formula	system	method	remark	result
O at the interface of a Σ13 (510)[001] symmetric tilt bicrystal of fcc Cu	interstitial, 1.02 solute atoms per nm²	r2SCAN + Landauer transport	this method missed its lab check on pure metals' clean boundaries; may not be converged	additional specific resistance due to the solute 0.118 fΩ m²; RA product 0.230 fΩ m²; mean reflection coefficient for electrons 20.6 %; Landauer–Büttiker conductance per unit area 0.8958 ×10¹⁵ S/m²
β-Ga2O3	substitutional arsenic impurity at the oxygen site (As(O)), on the O site with 4 Ga neighbours at a mean 2.01 Å, net spin 0 μB at charge +5 and 1 μB at charge +4	DD-r2SCAN + one-dimensional multiphonon theory with HSE06 coupling	it has rearranged away from the named sites; the same atoms are lower as another defect; one charge is never the lowest (negative U); an unsure charge correction; from an extrapolated curve; near or past the s-wave limit, so it only shows fast capture; such values missed their lab check badly, and real capture can be far faster	direct MPE electron capture cross section at 300 K (initial charge +5) 5.5e-14 cm²
melt-quenched amorphous InGaZnO4 (quench rate 270 K/ps)	O atom (bonded to 2 In and 1 Ga; 3.05 Å from the defect) at an O vacancy holding one H (charge +1; as H on metal; the missing O was bonded to 1 In, 1 Ga and 1 Zn; nearest metals Ga at 1.8 Å, Zn at 1.9 Å, In at 2.2 Å, Zn at 3.2 Å and Ga at 3.2 Å)	HSE06 on r2SCAN geometries	such values missed their lab check; a learned potential made the glass	¹⁷O quadrupole coupling C_Q (eQV_zz/h) 4.95 MHz
Si(110), with one H on each top Si atom	etch step (*Si)(*SiH)2Si(OH) + H2O(g) + H2O(g) → (*SiH)2Si(OH)2 + *SiH + H2O(g) (H2O breaking the Si-Si back bond, with a second H2O as the proton's relay), 1.25 nm² cell	HSE06-D3(BJ)//r2SCAN+rVV10 with a CCSD(T) cluster correction	not checked against measurements	pre-reaction coadsorption energy of the two molecules (negative values indicate binding) -0.71 eV; relative energy of the separated products (separated reactants = 0) -0.46 eV; final-state energy relative to the separated reactants (products still adsorbed) -0.86 eV; desorption energy of the gas-phase product 0.40 eV
hydroxylated α-Al2O3(0001) termination with 15.3 μ-OH/nm²	N atom (in a molecule with no bond to the surface; bonded to 2 H and C; accepting an H bond from O) of intact adsorbed aniline, coverage 0.73 per nm²	PBEsol ΔSCF on r2SCAN+rVV10 geometries	not checked against measurements	N 1s XPS chemical shift vs. N bonded to 2 H and C in gas-phase aniline (C6H5NH2) -0.53 eV
isolated slab of 8 cation layers cleaved from bulk Fm-3m fluorite CeO2 parallel to (110)	with 4 H2O taken up on each face per 42 Å² cell	r2SCAN+rVV10	not checked against measurements	layer-averaged cation Bader charge (cation layer 1 from the surface, mean of top and bottom) 2.44 e; layer-averaged cation Bader charge (cation layer 2 from the surface, mean of top and bottom) 2.39 e; layer-averaged cation Bader charge (cation layer 3 from the surface, mean of top and bottom) 2.39 e; layer-averaged cation Bader charge (cation layer 4 from the surface, mean of top and bottom) 2.38 e
SiF4 adsorbate on a clean RuAl(110) substrate	coverage 1.00 per nm², intact	rev-vdW-DF2	partly dissociated, with a bond stretched by over 18%; at best metastable, as a reacted form is lower in r2SCAN+rVV10	shortest interfacial Si-Ru bond, adsorbate Si to substrate Ru 2.38 Å
O-terminated TiN(111) (1 ML of O on the sites of the next N layer, with H on one third of the O atoms)	F atom (in F2N; bonded to N; accepting an H bond from O) of reacted NF3 (split into F2N (on Ti) and F (on Ti)), coverage 1.08 per nm²	r2SCAN ΔSCF on r2SCAN+rVV10 geometries	its lab check passed, but had no case like this; an idealized termination; other products may be lower	BE(F 1s) relative to the Fermi edge with single-line experimental calibration 686.47 eV
chlorine-terminated m-HfO2(-111) with a Cl surface density of 9.2 nm⁻²	reaction Hf(hfac)3* + Cl* + Hhfac(g) → Hf(hfac)4* + HCl(g) at a top Hf atom (originally bonded to 4 O and 3 Cl), 1.31 nm² cell	HSE06-D3(BJ)//r2SCAN+rVV10	not checked against measurements; a state may be metastable; crowded by its periodic images; includes the strain of a crowded layer; may include a rearrangement of the surface	reaction energy of the ligand uptake step 0.20 eV
CO2 dissociation to CO + O on Ir(111) with 5.8 preadsorbed CO per nm²	1.03 nm² cell	harmonic transition-state theory on rev-vdW-DF2	this method missed its lab check on clean surfaces' barriers	log10 k_f(200 °C) in s⁻¹ 3.4; log10 k_f(300 °C) in s⁻¹ 4.7; log10 k_f(400 °C) in s⁻¹ 5.6; log10 of the backward rate constant in site⁻¹ s⁻¹ at 300 °C and unit coverages 2.2; decadic logarithm of the reactive sticking coefficient at 300 °C in the absence of blocking by the layer -7.6
F_O defect in a-In-Ga-Zn-O with a cation ratio of In:Ga:Zn = 2:3:1	at an O site originally bonded to In at 2.05 Å, In at 2.08 Å, In at 2.11 Å	HSE06 (relaxed in HSE06)	a learned potential made the glass; not checked against measurements; one site in one model; the ion has left its site, so it's more like an interstitial near a neutral vacancy; the glass itself moved as HSE06 relaxed it	(+/−) transition level below the conduction band -0.82 eV
hydroxylated wurtzite ZnO(0001) (5.6 bridging OH/nm²)	band of the O-H stretch of OH bonded to three Zn (2 modes per cell) at the reacting site before the step O-H* + SiMe3(NMe2) → O-SiMe3* + HNMe2, 1.1 nm² cell	r2SCAN+rVV10	not checked against measurements; the slab has an unscreened polarization field	integrated IR absorption intensity per cell, polarised along the surface normal 3.4 km/mol
interstitial O at the Σ5 (310)[001] symmetric tilt grain boundary in CsCl-type RhAl	most stable interstitial site, one solute atom per 0.84 nm²	r2SCAN	not checked against measurements	ΔE for moving the solute from an interstitial site in bulk RhAl to the segregation site (negative = downhill) -3.00 eV
HfCl4 adsorbed on dried amorphous SiO2, with strained, exposed Si and 1.4 free OH per nm²	coverage 0.69 per nm², intact	r2SCAN+rVV10	one small patch, and a learned potential made the glass; the surface is metastable, as it has a lower form; at best metastable, as a reacted form is lower in r2SCAN+rVV10	deformation energy of the surface 0.15 eV; deformation energy of the adsorbate 0.44 eV; interaction energy of adsorbate and substrate frozen in their adsorbed geometries -1.82 eV; nonlocal correlation contribution to the adsorption energy (dispersion) -0.44 eV; zero-point energy change upon adsorption (ΔZPE) 0.02 eV; highest harmonic wavenumber of the adsorbate 385 1/cm
H2/β-Si3N4(0001) with 6.0 OH and 6.0 NH per nm²	coverage 0.67 per nm², intact	r2SCAN+rVV10	the surface is metastable, as it has a lower form	Bader charge on the adsorbate (net, positive for electron loss) 0.00 e; adsorbate-induced shift of the vacuum level -0.01 eV
AlH3 adsorbed on Ru(0001)	-	rev-vdW-DF2	this method missed its lab check on binding energies	harmonic Gibbs free energy of adsorption at 10 Pa and 200 °C -2.49 eV; harmonic Gibbs free energy of adsorption at 10 Pa and 300 °C -2.25 eV; harmonic Gibbs free energy of adsorption at 10 Pa and 400 °C -2.01 eV